{"compound": "trigonal CuAgIrAl", "space_group": "P3m1, no. 156", "system": "constrained to the RuIrAgCu lattice", "method": "optB88-vdW", "density of states within about 0.2 eV of the Fermi level [states/eV per atom]": 0.440, "mean Fermi velocity [10⁵ m/s]": 6.181}
{"compound": "hcp Os", "system": "(0001) plane strained biaxially by +1.6%, remaining dimensions unchanged", "method": "DFT (PBEsol)", "density of states within about 0.2 eV of the Fermi level [states/eV per atom]": 0.612, "mean Fermi velocity [10⁵ m/s]": 7.711, "Drude plasma energy (mean over directions) [eV]": 8.269, "Drude plasma energy (in the basal plane) [eV]": 7.718, "Drude plasma energy (along c) [eV]": 9.274, "resistivity times mean free path, ρλ (mean over directions) [10⁻¹⁶ Ω m²]": 5.669}
{"compound": "hexagonal MoTaN2", "space_group": "P-6m2, no. 187", "method": "r2SCAN+SOC", "density of states within about 0.2 eV of the Fermi level [states/eV per atom]": 0.361}
{"compound": "MoSiAs", "space_group": "P4/nmm", "method": "AM05", "density of states within about 0.2 eV of the Fermi level [states/eV per atom]": 0.570}
{"compound": "rocksalt HfN", "system": "(110) plane strained biaxially by -3.6%, remaining dimensions unchanged", "method": "DFT (PBE)", "density of states within about 0.2 eV of the Fermi level [states/eV per atom]": 0.275, "mean Fermi velocity [10⁵ m/s]": 11.47, "energy relative to the unstrained cell [meV/atom]": 65.91, "mean in-plane stress, positive in tension [GPa]": -27.72}
{"compound": "cubic Ga2Au", "space_group": "Fm-3m, no. 225", "system": "constrained to the PtGa2 lattice", "method": "r2SCAN meta-GGA", "density of states within about 0.2 eV of the Fermi level [states/eV per atom]": 0.278, "mean Fermi velocity [10⁵ m/s]": 11.70, "shear modulus (Hill average) [GPa]": 18.14, "Young's modulus (Hill average) [GPa]": 52.07, "elastic constant C11 [GPa]": 147.9, "elastic constant C12 [GPa]": 126.9}
{"compound": "L12 Ir3Nb", "method": "r2SCAN meta-GGA", "density of states within about 0.2 eV of the Fermi level [states/eV per atom]": 0.344, "mean Fermi velocity [10⁵ m/s]": 6.563, "Drude plasma energy (mean over directions) [eV]": 5.525, "resistivity times mean free path, ρλ (mean over directions) [10⁻¹⁶ Ω m²]": 12.76}
{"compound": "cubic CuAgCoMo", "space_group": "F-43m, no. 216", "method": "DFT (PBE)", "density of states within about 0.2 eV of the Fermi level [states/eV per atom]": 1.038, "mean Fermi velocity [10⁵ m/s]": 1.933, "spin polarisation near the Fermi level [%]": -60.19, "largest spin moment on one atom [μB]": 0.800}
{"compound": "TiZr2N3", "space_group": "P-3m1", "method": "r2SCAN meta-GGA", "density of states within about 0.2 eV of the Fermi level [states/eV per atom]": 0.344}
{"compound": "B2 ScAg", "space_group": "Pm-3m", "system": "+2% uniaxial strain along [001]", "method": "r2SCAN meta-GGA", "density of states within about 0.2 eV of the Fermi level [states/eV per atom]": 0.718, "mean Fermi velocity [10⁵ m/s]": 5.159, "Drude plasma energy (mean over directions) [eV]": 5.324, "Drude plasma energy (in the basal plane) [eV]": 5.280, "Drude plasma energy (along c) [eV]": 5.410, "resistivity times mean free path, ρλ (mean over directions) [10⁻¹⁶ Ω m²]": 10.09}
{"compound": "rocksalt ZrC", "space_group": "Fm-3m, no. 225", "system": "at 6 GPa", "method": "DFT (PBEsol)", "density of states within about 0.2 eV of the Fermi level [states/eV per atom]": 0.151, "mean Fermi velocity [10⁵ m/s]": 5.610, "Drude plasma energy (mean over directions) [eV]": 3.249, "resistivity times mean free path, ρλ (mean over directions) [10⁻¹⁶ Ω m²]": 30.20}
{"compound": "tetragonal MoVN", "space_group": "I4_1md, no. 109", "method": "r2SCAN meta-GGA", "density of states within about 0.2 eV of the Fermi level [states/eV per atom]": 0.439, "Drude plasma energy (mean over directions) [eV]": 3.300, "Drude plasma energy (in the basal plane) [eV]": 3.294, "Drude plasma energy (along c) [eV]": 3.314, "resistivity times mean free path, ρλ (mean over directions) [10⁻¹⁶ Ω m²]": 16.43, "resistivity times mean free path, ρλ (in the basal plane) [10⁻¹⁶ Ω m²]": 17.26}